First-principles data

[an optimally tuned hybrid (PBE-based)] monoclinic Sr2ScSbO6: tuned fraction of short-range exact exchange = 26.4 %, mean-square spread of the Wannier orbital chosen for optimal tuning = 1.16 Å²
[an optimally tuned hybrid (PBE-based)] KLaS2 in R-3m, No. 166: tuned fraction of short-range exact exchange = 32.5 %, mean-square spread of the Wannier orbital chosen for optimal tuning = 2.39 Å²
[an optimally tuned hybrid (PBE-based)] In3O4F in C2/m, No. 12: tuned fraction of short-range exact exchange = 20.5 %, mean-square spread of the Wannier orbital chosen for optimal tuning = 1.17 Å²
[an optimally tuned hybrid (PBE-based)] LiRaF3 in Pm-3m, No. 221: tuned fraction of short-range exact exchange = 42.5 %, mean-square spread of the Wannier orbital chosen for optimal tuning = 1.15 Å²
[an optimally tuned hybrid (PBE-based)] RaSr2TeO6 in R3m: tuned fraction of short-range exact exchange = 25.7 %, mean-square spread of the Wannier orbital chosen for optimal tuning = 1.70 Å²
[an optimally tuned hybrid (PBE-based)] Bi2OS2 in P4/nmm, No. 129: tuned fraction of short-range exact exchange = 22.5 %, mean-square spread of the Wannier orbital chosen for optimal tuning = 2.82 Å²
[an optimally tuned hybrid (PBE-based)] InRhI6 in R-3, No. 148: tuned fraction of short-range exact exchange = 32.9 %, mean-square spread of the Wannier orbital chosen for optimal tuning = 2.38 Å²
[an optimally tuned hybrid (PBE-based)] TlYBr4 in P2/c, No. 13: tuned fraction of short-range exact exchange = 43.5 %, mean-square spread of the Wannier orbital chosen for optimal tuning = 3.51 Å²
[an optimally tuned hybrid (PBE-based)] HfTaO3N in P21: tuned fraction of short-range exact exchange = 17.4 %, mean-square spread of the Wannier orbital chosen for optimal tuning = 1.91 Å²
[an optimally tuned hybrid (PBE-based)] Cs2Se in Cmce, No. 64: tuned fraction of short-range exact exchange = 37.9 %, mean-square spread of the Wannier orbital chosen for optimal tuning = 3.10 Å²
[an optimally tuned hybrid (PBE-based)] BeIF in P21/c, No. 14: tuned fraction of short-range exact exchange = 51.1 %, mean-square spread of the Wannier orbital chosen for optimal tuning = 2.28 Å²
[an optimally tuned hybrid (PBE-based)] spinel CdSc2S4: tuned fraction of short-range exact exchange = 30.9 %, mean-square spread of the Wannier orbital chosen for optimal tuning = 2.19 Å²
[an optimally tuned hybrid (PBE-based)] cubic perovskite CsMgH3: tuned fraction of short-range exact exchange = 37.7 %, mean-square spread of the Wannier orbital chosen for optimal tuning = 2.97 Å²
[an optimally tuned hybrid (PBE-based)] Cs3Au3Sb2 in R-3m: tuned fraction of short-range exact exchange = 25.8 %, mean-square spread of the Wannier orbital chosen for optimal tuning = 4.94 Å²
[an optimally tuned hybrid (PBE-based)] ZnBe2N2 in Amm2: tuned fraction of short-range exact exchange = 24.8 %, mean-square spread of the Wannier orbital chosen for optimal tuning = 1.30 Å²
[an optimally tuned hybrid (PBE-based)] CsBiOF2 in Pnma, No. 62: tuned fraction of short-range exact exchange = 19.8 %, mean-square spread of the Wannier orbital chosen for optimal tuning = 1.79 Å²
[an optimally tuned hybrid (PBE-based)] CsLuS2 in P63/mmc: tuned fraction of short-range exact exchange = 32.0 %, mean-square spread of the Wannier orbital chosen for optimal tuning = 2.64 Å²
[an optimally tuned hybrid (PBE-based)] RbAgO2 in Cmcm, No. 63: tuned fraction of short-range exact exchange = 17.7 %, mean-square spread of the Wannier orbital chosen for optimal tuning = 1.04 Å²
[an optimally tuned hybrid (PBE-based)] LaAuO3 in Pbcm, No. 57: tuned fraction of short-range exact exchange = 21.7 %, mean-square spread of the Wannier orbital chosen for optimal tuning = 1.29 Å²
[an optimally tuned hybrid (PBE-based)] vacancy-ordered double perovskite Cs2TeCl6: tuned fraction of short-range exact exchange = 38.0 %, mean-square spread of the Wannier orbital chosen for optimal tuning = 7.52 Å²
[an optimally tuned hybrid (PBE-based)] Cs4BiBr3 in C2/m, No. 12: tuned fraction of short-range exact exchange = 23.3 %, mean-square spread of the Wannier orbital chosen for optimal tuning = 4.63 Å²
[an optimally tuned hybrid (PBE-based)] RbAgS in P-6m2, No. 187: tuned fraction of short-range exact exchange = 30.2 %, mean-square spread of the Wannier orbital chosen for optimal tuning = 2.36 Å²
[an optimally tuned hybrid (PBE-based)] K2PbCr2O8 in R-3m: tuned fraction of short-range exact exchange = 19.0 %, mean-square spread of the Wannier orbital chosen for optimal tuning = 1.12 Å²
[an optimally tuned hybrid (PBE-based)] Li2ZrN2 in P-3m1: tuned fraction of short-range exact exchange = 17.1 %, mean-square spread of the Wannier orbital chosen for optimal tuning = 1.84 Å²